DFT results

InGaZnO4 (R3m), -3% biaxial strain in the (11-20) plane by DSH -> calculated band gap Eg 4.27 eV; vs experimental value: unstrained InGaZnO4 (phase not stated): band gap 3.4 eV
Ag₅PO₄Se (P4/nmm, tetragonal) by mBEEF -> atomic volume 16.3 A^3/atom
hafnium chromium aluminum carbide (HfCr₃Al₂C₂) (P3m1, trigonal) by HSEsol+SOC -> N(E) within ~0.2 eV of EF 0.280 states/eV per atom
intermetallic YbPd₂Pt (P4/mmm, tetragonal), +1.6% (001) biaxial strain, out-of-plane dimension fixed by r²SCAN+D3(BJ)-ATM -> calculated band gap Eg 0.00 eV